DFT results

hybrid DFT (HSE06) gives a neutral missing chromium atom in V2MoCr [P4/mmm] (supercell of 32 atoms) a density of states within about 0.4 eV of the Fermi level of 0.731 states/eV per atom.